DFT results

Compound; Theory; Remark; Adatom binding energy at the foot of the step, relative to the free atom (negative if bound) [eV]
single Ni adatom at a close-packed step on vicinal Pt(100); r²SCAN+rVV10; "this method missed its lab check on metal adatoms; the program warned about an electronic state"; -4.971